At the r²SCAN+rVV10 level, BaAg2SiSe4 in I222 (gap: HSE06, wavelength: 589, thickness: 500) shows a theoretical Kane energy at the minimum direct band gap of 0.07 eV. According to r2SCAN meta-GGA, hexagonal TiCoSi in P6̄2m has a total magnetic moment per atom of 0.0 μ_B/atom. According to r2SCAN meta-GGA, rhombohedral RbBrO₃ (rubidium bromate) in R3m has a crystallographic density Dx of 3.94 g/cm³, an E_compound − E_competing phases of 134 meV atom⁻¹ and a cohesion energy of 2.80 eV/atom. According to r2SCAN meta-GGA, triclinic NbW₇O₂₄ in P1 (remark: the magnetic order is undecided) has a total magnetic moment per atom of 0.0 μ_B/atom. According to r2SCAN meta-GGA, SrCaPd in Pnma has a Bader charge on Pd of -2.38 e. At the r2SCAN meta-GGA level, tetragonal ordered RbMg₀.₅Zn₀.₅F₃ in P4/mmm shows an average volume per atom of 14 Å3/atom. According to r2SCAN meta-GGA, Ba3Rh5In in R-3m has a formation energy from the elements of -0.2 eV/atom. According to r2SCAN meta-GGA, cubic MgNiH₃ in Pm3̄m has a formation energy from the elements of -0.2 eV/atom. According to r2SCAN meta-GGA, hexagonal YPt₂Sn in P6₃/mmc has a bulk modulus B of 141 GPa. According to r2SCAN meta-GGA, tetragonal ErMo₂Al₄ in I4/mmm has an average volume per atom of 17 Å3/atom. At the optB86b-vdW level, matlockite-type lead fluorobromide shows a crystallographic density Dx of 7.63 g/cm³ and an E_compound − E_competing phases of -37 meV atom⁻¹. At the the filling of voids (a learned potential's choice of filling) level, NiCr(BO3)2 in R-3 (element: Li) shows an inserted Li per f.u. of 1. At the r2SCAN meta-GGA level, tetragonal Th₅O₈Se₂ in I4/mmm shows a theoretical energy gap of 1.7 eV. According to r2SCAN meta-GGA, cubic Na₂O (sodium oxide) in Fm3̄m has a high-frequency dielectric constant ε∞ (r2SCAN) of 2.85. At the r2SCAN meta-GGA level, orthorhombic K₂ZnTe₂ in Ibam shows a crystallographic density Dx of 3.71 g/cm³, an E_compound − E_competing phases of -51 meV atom⁻¹ and a cohesion energy of 2.59 eV/atom. At the r²SCAN+D4 level, rhombohedral LuOCl (lutetium oxychloride) in R3̄m shows an E_exf of 10.0 meV/Å² and a non-dispersion part of the exfoliation energy of 2.2 meV/Å².